Computed values

Task: estimate the DFT-PBEsol result for CaMg₇O₈ [Fm-3m, No. 225].
Answer: bulk modulus B 150 GPa

Task: estimate the DFT-r2SCAN result for BaAl2Si2O8 [P-3].
Answer: bulk modulus B 89 GPa